Calculated properties

GaNb3O9 (#26) by r2SCAN → crystal density 5.21 g cm⁻³
Pd2V2O7 (#15) by r2SCAN → crystal density 4.05 g cm⁻³
InVF6 (Fm-3m) by r2SCAN+U → crystal density 3.61 g cm⁻³
UPt4Au (F-43m) by r2SCAN → crystal density 18.8 g cm⁻³
La2TiPt3Ga4 (#115) by r2SCAN → crystal density 9.99 g cm⁻³
BaMn3(CO3)4 (R32) by r2SCAN+U → crystal density 3.80 g cm⁻³
MnInWO6 (#102) by r2SCAN+U → crystal density 7.15 g cm⁻³
Ba2CuTaS5 (#36) by r2SCAN → crystal density 5.21 g cm⁻³
Sr2Pt4SnGe3 (#115) by r2SCAN → crystal density 10.5 g cm⁻³
Ba2SnSbS5 (#36) by r2SCAN+rVV10 → crystal density 4.58 g cm⁻³
andalusite-type Al2GeO5 by r2SCAN → crystal density 3.79 g cm⁻³
NpNiSn (Pnma) by r2SCAN → crystal density 11 g cm⁻³
RhGa3 (#136) by r2SCAN → crystal density 7.50 g cm⁻³
La2Pd5Zn (#107) by r2SCAN (remark: elastically unstable) → crystal density 9.01 g cm⁻³
Mg5InSn4 (#123) by r2SCAN (remark: elastically unstable) → crystal density 5.01 g cm⁻³
Ca6P2N (#14) by r2SCAN+rVV10 → crystal density 2.33 g cm⁻³